Calculated properties

1. VPt$_4$Se$_8$Te$_2$ (space group P3m1, #156): r2SCAN+D3(BJ) volume 21.9 Å³ per atom
2. potassium sodium strontium chloride KNaSr$_2$Cl$_6$ (space group R3, #146), -2.4% (10$\bar{1}$0) biaxial strain, out-of-plane dimension fixed: r²SCAN calculated smallest direct gap 6.112 eV
3. intermetallic Ti$_2$FeCo (space group P4/mmm, #123): GGA-PBEsol bulk modulus 189 GPa
4. ZnAl2O4 spinel (space group Fd-3m): r²SCAN median energy of the optical transitions 13.02 eV